Compound & Symmetry & Case & Functional & Electron affinity [eV] \\
\hline
(010)-oriented F₆K₃La surface & C2/m, #12 & 6.7 Å slab & HSE & 1.36 \\
Cd2Hg2ZnSe5 & I-4m2 & (100) surface, 8.5 Å film & SG4 & 4.40 \\